Calculated properties

Calculations on an ordered monolayer of the phosphonic acid C6H2F5O3P (R-PO(OH)2 → RPO3H* + ½ H2, R = pentafluorophenyl) on bare Ru(0001) substrate (coverage 3.97 molecules nm⁻², 2 per surface cell) with optB88-vdW on rev-vdW-DF2 geometries (remark: this kind of calculation missed its lab check; such changes were mostly too negative; noisy by about 0.05 eV) yield a change in work function on coating of -0.69 eV.
With optB88-vdW on rev-vdW-DF2 geometries, we obtain for an ordered monolayer of the phosphonic acid C6H7O3P (R-PO(OH)2 → RPO3H* + H*, R = phenyl, H* on a surface anion) on bare wurtzite ZnO(10-10) (2.39 molecules per nm², 2 per cell) (remark: this kind of calculation missed its lab check; such changes were mostly too negative; protons moved, so the layer isn't quite the equation's product) a change in work function on coating (the step in the vacuum level, with no band bending) of -0.17 eV.
With BEEF-vdW on rev-vdW-DF2 geometries, we obtain for an ordered monolayer of the amine C8H19N (R-NH2 → RNH2*, R = octyl) on bare Nb(110) substrate (coverage 4.34 molecules nm⁻², 1 per surface cell) (remark: this kind of calculation missed its lab check; such changes were mostly too negative) a change in work function on coating of -2.54 eV.
With rev-vdW-DF2, we obtain for an ordered monolayer of the phosphonic acid C11H26NO3P (R-PO(OH)2 → RPO3H* + ½ H2, R = 11-aminoundecyl) on bare W(110) (4.72 molecules per nm², 1 per cell) (remark: this kind of calculation missed its lab check; such changes were mostly too negative; its size may be too small, as electrons may leak into the layer) a change in work function on coating of -3.45 eV.
With rev-vdW-DF2, we obtain for an ordered monolayer of the alcohol C8H18O (R-OH → RO* + H*, R = octyl, H* on a surface anion) on bare anatase TiO2(101) slab (coverage 3.45 molecules nm⁻², 2 per surface cell) (remark: this kind of calculation missed its lab check; such changes were mostly too negative; protons moved, so the layer isn't quite the equation's product) a change in work function on coating (the step in the vacuum level, with no band bending) of -1.82 eV.
Calculations on an ordered monolayer of the carboxylic acid C3H6O2 (R-COOH → RCOO* + ½ H2, R = ethyl) on bare Ni(111) (4.81 molecules per nm², 1 per cell) with rev-vdW-DF2 (remark: this kind of calculation missed its lab check; such changes were mostly too negative) yield a change in work function on coating of -1.54 eV.
Calculations on an ordered monolayer of the sulfonic acid C18H38O3S (R-SO3H → RSO3* + ½ H2, R = octadecyl) on bare Ir(111) substrate (coverage 3.93 molecules nm⁻², 1 per surface cell) with BEEF-vdW on rev-vdW-DF2 geometries (remark: this kind of calculation missed its lab check; such changes were mostly too negative) yield a change in work function on coating of -0.28 eV.
Calculations on an ordered monolayer of the alcohol C10H5F17O (R-OH → RO* + ½ H2, R = 1H,1H,2H,2H-perfluorodecyl) on bare Rh(111) substrate (coverage 2.68 molecules nm⁻², 1 per surface cell) with BEEF-vdW on rev-vdW-DF2 geometries (remark: this kind of calculation missed its lab check; such changes were mostly too negative) yield a change in work function on coating of -0.55 eV.